Calculated properties

C2H6 on hydroxylated wurtzite ZnO (10-10) with 3.0 on-top OH, 3.0 bridging OH and 3.0 co-adsorbed H2O molecules per nm², coverage 0.75 per nm², intact
functional: r2SCAN+rVV10
shortest nonbonded distance from adsorbate H to surface Zn: 2.91 Å
largest change in C-H bond length on adsorption: 0.002 Å
largest change in C-C bond length on adsorption: 0.000 Å

amorphous In-Ga-Zn-O (In:Ga:Zn = 1:2:1), O atom (bonded to 1 In and 2 Ga; to 1 In, 2 Ga and 1 Zn without the defect; 2.88 Å from the defect) at an O vacancy (charge +2; the missing O was bonded to 1 In, 2 Ga and 1 Zn; nearest metals Ga at 2.4 Å, Zn at 2.5 Å, In at 2.5 Å, Ga at 2.8 Å and Ga at 3.6 Å)
functional: HSE06 on r2SCAN geometries
remark: such values missed their lab check; a learned potential made the glass
quadrupole coupling C_Q of ¹⁷O: 4.71 MHz

amorphous InGaZnO4 (a-InGaZnO4), O atom (neighbours Zn at 1.85 Å (which has 3 O), Zn at 1.97 Å (5 O), In at 2.09 Å (5 O); 2.97 Å from the defect) at an O vacancy (charge +2; the missing O was bonded to 2 In, 1 Ga and 1 Zn; nearest metals Zn at 2.5 Å, In at 2.5 Å, Ga at 2.7 Å, In at 2.8 Å and Zn at 3.1 Å)
functional: LAK on r2SCAN geometries
remark: such values missed their lab check; a learned potential made the glass
quadrupole coupling C_Q of ¹⁷O: 3.72 MHz
field-gradient asymmetry η: 0.87

the gas-phase ion-pair formation e⁻ + LaCl2(SMe) → LaCl(SMe)⁺ + Cl⁻ + e⁻
functional: PBE0-D3(BJ)//ωB97X-D3(BJ)
remark: not checked against measurements
thermochemical threshold energy at 0 K: 7.27 eV